Computed values

cubic V4GaSe8, point defect Fe_V, Fe doping level: 6.25% by HSEsol → net μ_spin per cell 21 μ_B, largest single-site spin moment (m_max) 1.764 μ_B